crystal; symmetry; system; functional; largest atomic shift in the host crystal [Å]
hexagonal diamond Si; #194; neutral interstitial O, supercell of 36 atoms; GGA-PBE; 0.426
Pt₄SSe₃Te₄; #156; neutral Se interstitial, supercell of 36 atoms; PBE+D3(BJ); 0.700
NbWS₄; #187; neutral interstitial H, supercell of 24 atoms; PBE+D3(BJ); 0.036
rutile GeO₂; #136; neutral interstitial Li, supercell of 24 atoms; GGA-PBE; 0.115
CoNiSi₄; #166; neutral Co interstitial, supercell of 24 atoms; GGA-PBEsol; 0.084
2H-MoTe₂; #194; neutral interstitial O, supercell of 24 atoms; rev-vdW-DF2; 0.092
Mg4GeSiO8; P3m1; neutral O vacancy (site 3 of 4), 28-atom cell; r²SCAN; 0.132
Nb2WMoSe8; Pmm2; neutral W interstitial, 24-atom cell; r2SCAN+rVV10; 1.009
β-Nb₂N; -; neutral Nb interstitial, supercell of 27 atoms; GGA-PBEsol; 0.421
FePtSi₄; #166; neutral Si interstitial, supercell of 24 atoms; GGA-PBEsol; 0.336
Sr3CuFe2O6; P4/mmm; neutral O interstitial, 48-atom cell; GGA-PBEsol; 0.191
Ga₂TeSe; #187; neutral Se interstitial, supercell of 32 atoms; r2SCAN+D3(BJ); 0.880
beta′-MoO₃; -; neutral O interstitial, supercell of 32 atoms; r²SCAN; 0.800
Mn2Co21B6; Fm-3m; neutral Mn-on-Co antisite (14-fold site), 29-atom cell; GGA-PBEsol; 0.042
Mg₂Ag₃In₃; #187; neutral Ag interstitial, supercell of 24 atoms; GGA-PBE; 1.626
SrSnMoO₆; #149; neutral Sr interstitial, supercell of 27 atoms; GGA-PBEsol; 0.327